Computed values

| formula | space group | case | observed | functional | remark | result |
|---|---|---|---|---|---|---|
| bimolecular gas-phase exchange AlF3 + Al(C2H5)3 → Al(C2H5)F2 + Al(C2H5)2F | - | - | - | ωB97M-V//ωB97X-D3(BJ) | not checked against measurements | ΔHr(T = 298 K) -38.2 kJ mol⁻¹; ΔGr at 1 bar and 100 °C -47.8 kJ mol⁻¹; ΔGr at 1 bar and 200 °C -50.4 kJ mol⁻¹; ΔGr at 1 bar and 300 °C -53.0 kJ mol⁻¹; ΔGr at 1 bar and 400 °C -55.6 kJ mol⁻¹ |
| gas-phase dissociative electron attachment e⁻ + NMe → N + CH3⁻ | - | - | - | PBE0-D3(BJ)//ωB97X-D3(BJ) | not checked against measurements | reaction threshold energy from thermochemistry at 0 K 3.40 eV |
| gaseous SeH(NCO) | - | name: hydrido(isocyanato)selenium | - | binary-encounter-Bethe (BEB) theory on Hartree-Fock orbitals with an ωB97M-V threshold | not checked against measurements | Maxwell-averaged electron ionisation rate coefficient ⟨σv⟩ at Te = 2 eV 2.5e-16 m³/s; Maxwell-averaged electron ionisation rate coefficient ⟨σv⟩ at Te = 3 eV 1.8e-15 m³/s; Maxwell-averaged electron ionisation rate coefficient ⟨σv⟩ at Te = 5 eV 1.1e-14 m³/s; Maxwell-averaged electron ionisation rate coefficient ⟨σv⟩ at Te = 10 eV 5.5e-14 m³/s |
| reaction Al(acac)(CH3)* → Al(CH3)* + acac* on Mo(110) | - | acac: acetylacetonate | - | harmonic transition-state theory on rev-vdW-DF2 | this method missed its lab check on barriers; DFT didn't follow the whole path | log10 k_fwd (s⁻¹) at 200 °C 5.9; log10 k_fwd (s⁻¹) at 300 °C 7.2; log10 k_fwd (s⁻¹) at 400 °C 8.1; base-10 logarithm of the per-site reverse rate constant in s⁻¹ at 300 °C and unit coverages 9.1 |
| reaction AlH2(Cp)* → AlH2* + (Cp)* on Al/Ir-terminated IrAl(110) | - | - | - | rev-vdW-DF2 | this method missed its lab check; a bond is so stretched that an adsorbate may be little more than its pieces; the barrier may be far too high, as the path may not begin at the reactant's lowest pose | Ea from the adsorbed reactant 1.62 eV |
| SiH4 adsorbate on a GaN(10-10) slab whose top Ga each carry one F and whose top N each carry one H | - | molecular adsorbate, areal density 1.01 nm⁻² | - | ωB97M-V//r2SCAN+rVV10 | not checked against measurements | E_ads (negative for stable adsorption) -0.35 eV |
| antiperovskite InY3C | - | r2SCAN-relaxed structure | - | PBEsol | its Fermi surface is small, so slight doping could change this greatly | Fermi velocity averaged over the Fermi surface 2.03 ×10⁵ m/s |
| cubic Y2O3 | Ia-3 | Mg migration by the interstitial mechanism, path: the lowest for long-range travel, charge +2 | - | r2SCAN | a rival form or path lies close; not checked against measurements | migration barrier at a hydrostatic volumetric strain of -1.5% 1.095 eV; migration barrier at a hydrostatic volumetric strain of +1.5% 1.103 eV; Em at -2% biaxial (001) in-plane strain, most favourable orientation 1.038 eV; Em at +2% biaxial (001) in-plane strain, most favourable orientation 1.029 eV; Em under [110] uniaxial stress at -1% strain (most favourable orientation) 1.047 eV; Em under [110] uniaxial stress at +1% strain (most favourable orientation) 1.063 eV |
| amorphous In-Ga-Zn oxide (In:Ga:Zn = 5:1:6) | - | O atom (of a hydroxyl; neighbours In at 2.14 Å (which has 5 O), In at 2.20 Å (6 O), Zn at 2.47 Å (5 O); H at 0.994 Å; 0.99 Å from the defect) at interstitial H (charge +1; as a hydroxyl; nearest metals In at 2.5 Å, In at 2.7 Å, In at 2.7 Å, Zn at 2.8 Å and Zn at 3.0 Å) | - | HSE06 ΔSCF on r2SCAN geometries | a learned potential made the glass; without the cell's charged background, about 0.2 eV higher per unit of positive charge | ΔBE(O 1s) relative to the O mean in the defect-free film 1.20 eV |
| Ga-Zn-O in the amorphous phase (Ga:Zn at. ratio 2:1) | - | H atom (neighbours Zn at 1.75 Å (which has 3 O), Ga at 1.88 Å (4 O); nearest O at 2.55 and 2.59 Å; H at 1.77 Å) with the most spin in its sphere at an O vacancy holding two H (charge +1; as two H on metals; the missing O was bonded to 2 Ga and 1 Zn; nearest metals Zn at 1.8 Å, Ga at 1.9 Å, Ga at 2.2 Å, Ga at 3.0 Å and Ga at 3.3 Å) | - | HSE06 on r2SCAN geometries | a learned potential made the glass; the structure isn't a minimum in HSE06; this form is never the stable one in HSE06 | isotropic hyperfine coupling a_iso(¹H) 744 MHz; smallest-magnitude principal value of the ¹H hyperfine tensor 739 MHz; second-strongest principal hyperfine coupling to the hydrogen-1 nucleus 743 MHz; principal ¹H hyperfine coupling constant of greatest magnitude 750 MHz |
| amorphous InGaZnO4 with a low mass density of 5.53 g cm⁻³ | - | Ga atom (bonded to 4 O; 3.90 Å from the defect) at an O vacancy (charge +2; the missing O was bonded to 2 Ga and 2 Zn; nearest metals Zn at 2.1 Å, Ga at 2.3 Å, Ga at 2.4 Å, Zn at 2.4 Å and Ga at 2.9 Å) | - | HSE06 on r2SCAN geometries | such values missed their lab check; a learned potential made the glass | C_Q(⁷¹Ga) -8.1 MHz |
| water-induced splitting of the Si–N linkage of Si(NH2)2F-N(SiH3)2 (a molecular model of silicon nitride) in aqueous media | - | neat H₂O, associative path, 3 added explicit H₂O | - | ωB97M-V/SMD//B3LYP-D4 | this method missed its lab check; probably overstates the barrier, as another protonated group would leave first; ωB97M-V's Si-N barriers are far below those from measured etch rates | contribution of the gas-phase electronic energy to Δ‡G at T = 25 °C 83.0 kJ mol⁻¹; solvation part of ΔG_act (continuum model, T = 25 °C) -2.1 kJ mol⁻¹; zero-point correction to the Gibbs free energy barrier at 25 °C -12.0 kJ mol⁻¹; thermal correction to ΔH‡ at 25 °C (ZPE not included) -3.6 kJ mol⁻¹; contribution of the entropy of activation to ΔG‡ at 25 °C (−TΔS‡) 7.6 kJ mol⁻¹ |
| Hf-substituted perovskite SrTiO3 (1 Hf on Ti sites per 4 formula units) | - | (001)-oriented film under +2% biaxial strain, space group P1 | - | r2SCAN+rVV10 | not checked against measurements; for one orientation of the dopants | O contribution to the valence band maximum 0.97; titanium character of the conduction-band-edge states 0.84; hafnium character of the conduction-band-edge states 0.07; oxygen character of the conduction-band-edge states 0.06 |
| SrTiO3 perovskite | - | (001) film at +0.5% biaxial strain, space group Ima2 | - | r2SCAN+rVV10 | not checked against measurements; its symmetry isn't settled | effective number of nearest neighbors around Ti 5.9; largest deviation of Ti from its ideal lattice site 0.09 Å; largest deviation of O from its ideal lattice site 0.14 Å |
| gas-phase reaction CoCl2(tmeda) + H2 → CoHCl(tmeda) + HCl | - | tmeda: tetramethylethylenediamine | - | transition-state theory on ωB97M(2)//ωB97M-V | not checked against measurements; the saddle lies below the separated products; oxidative addition wasn't searched | log10(k_obs/s⁻¹) under pseudo-first-order conditions, 100 Pa co-reactant, 200 °C -9.8; log10(k_obs/s⁻¹) under pseudo-first-order conditions, 100 Pa co-reactant, 300 °C -7.4; log10(k_obs/s⁻¹) under pseudo-first-order conditions, 100 Pa co-reactant, 400 °C -5.7 |
| monoclinic hafnium oxide | P21/c | indium-on-hafnium substitution | - | DD-RSH-CAM | - | minimum In–O interatomic distance in charge state -1 2.09 Å; off-centre displacement of the In atom at charge -1 0.05 Å; minimum In–O interatomic distance in charge state -3 2.21 Å; off-centre displacement of the In atom at charge -3 0.13 Å |
| CoSi | P213 | (110) surface, outer planes as cut: Si/Si/CoSi/Co at depths of 0.0/0.4/1.0/1.6 Å | CoSi (P213): work function = 4.87 eV (polycrystal) | optB88-vdW//rev-vdW-DF2 | not checked against measurements | work function Φ 4.95 eV |
| the reaction tmm* → CH2C(CH)CH2* + H* on Ru(0001) | - | tmm: trimethylenemethane | - | optB88-vdW//rev-vdW-DF2 | not checked against measurements | ΔrE for separately adsorbed species 0.34 eV |
| alpha-quartz silica | - | interstitial lithium atom, charge 0, spin 1/2, about C1 symmetry, nucleus: O with 2 Si at 1.61 to 1.75 Å and 1 Li at 1.86 Å, 1.75 Å from the atom with the most spin | - | r2SCAN on HSE06 geometries | this charge is never the stable one; its structure isn't quite that of the measured centre | nuclear quadrupole coupling constant of ¹⁷O -5.01 MHz; Voronoi spin population of the atom 0.007 electrons |
| t-HfO2 (101) slab in vacuum (P42/nmc, 6 cation layers) | - | hkl for a 3.6 × 3.6 × 5.2 Å cell, adsorbate-free, 2 Hf → Lu substitution + 1 O vacancy per 45 Å² cell, Lu in cation layer 2 (surface = 1) | - | r2SCAN+rVV10 | not checked against measurements; the doped film is only metastable | average ECN of Lu 7.45; mean distance from Lu to its bonded neighbours 2.271 Å; average Bader charge of Lu 2.15 e; smallest lutetium–lutetium spacing 3.60 Å; closest Lu-to-O-vacancy distance 4.05 Å; avg. bond-vector change (far from dopants) 0.02 Å |
| β-Si3N4(0001) with 6.0 OH/nm² and 6.0 NH/nm² | - | reaction N-H* + hexyne → N-(hexyne·H)* (hexyne = 3-hexyne), 1.50 nm² surface unit cell | - | rev-vdW-DF2//r2SCAN+rVV10 | r2SCAN+rVV10 missed its lab check on barriers; a higher saddle may lie on the way; an unconfirmed saddle; the slab has a lower form | barrier height measured from the adsorbed state 3.73 eV; apparent barrier (transition state vs. separated reactants) 3.16 eV |
| fcc Cu Σ11 (113)[1-10] symmetric tilt GB with F at the boundary | - | substitutional (Cu replaced), solute loading 3.14 atoms per nm² | - | PBEsol + Landauer transport | the same calculation in r2SCAN missed its lab check on pure metals' clean boundaries; may not be converged | increase in resistance-area product over the clean boundary 0.3 fΩ m²; RA 0.366 fΩ m²; mean electron reflection probability 29.4 %; ballistic Landauer conductance per unit area 0.8030 ×10¹⁵ S/m² |
| thermal ALD of Mo3Si on Si-terminated Mo3Si(110) from MoCl5, then SiHCl3, then H2 | - | doses: 10 Pa for 2 s then 100 Pa for 10 s then 100 Pa for 10 s, with 5 s purges | - | a mean-field microkinetic model on rev-vdW-DF2 (worse than guessing on published processes) | this model missed its lab check; some by-products' volatility is assumed; no growth of Mo3Si; that may be false, as this functional puts deposition too far uphill; the amount may depend on the film's assumed reach | net growth per cycle (GPC) of Mo at 200 °C 0.00 atoms/nm²; net growth per cycle (GPC) of Si at 200 °C 0.00 atoms/nm²; net growth per cycle (GPC) of Mo at 300 °C -0.080 atoms/nm²; net growth per cycle (GPC) of Si at 300 °C -0.028 atoms/nm² |
| beta-Ni4Mo | - | r2SCAN-relaxed structure | - | LAK + Boltzmann transport with a constant mean free path | the same calculation in r2SCAN missed its lab check | apparent carrier concentration from the magnitude of the mean Hall coefficient at 295 K 6.24 ×10²² cm⁻³; Hall-effect mobility at 295 K per nm of carrier mean free path 0.913 cm²/(V s) |